| crystal | symmetry | case | theory | surface formation energy [J/m²] |
|---|---|---|---|---|
| CaMg2Pt | Pnma | (011) facet, CaMg-terminated, with Pt beneath | r2SCAN | 0.82 |
| MgF2 | Pa-3 | (110) surface, ending in F over Mg2F2 | r2SCAN | 0.91 |